Computed values

With r2SCAN+rVV10, we obtain for a freestanding (001)-oriented HfO2 thin film 6 cation layers thick, cut from the ferroelectric orthorhombic Pca2_1 phase (polar axis c, with 2 × (OH⁻ added on the positive face and H⁺ added on the negative face) per 26 Å² cell, faces named by its polarization as cut) (remark: not checked against measurements; the film left that phase as it relaxed, and what it became depends on the search) a distance between cation planes 1 and 2, counting from the positively polarised side of 2.578 Å, a distance between cation planes 2 and 3, counting from the positively polarised side of 2.595 Å, a distance between cation planes 3 and 4, counting from the positively polarised side of 2.594 Å, a distance between cation planes 4 and 5, counting from the positively polarised side of 2.595 Å and a distance between cation planes 5 and 6, counting from the positively polarised side of 2.578 Å.